First-principles data

At the r²SCAN+rVV10 level, a free-standing fluorite-type CeO₂ (Fm-3m) nanosheet with (111) faces and 4 cation layers (adsorbate-free) (remark: not checked against measurements) shows an in-plane surface stress τ in the direction of the 7.67 Å cell vector (positive in tension) of 3.59 N/m, a surface stress f⊥ (perpendicular to the 7.67 Å cell edge, positive for tension) of 3.59 N/m and an abs. shear surface stress (along the 7.67 Å cell axis) of 0.00 N/m.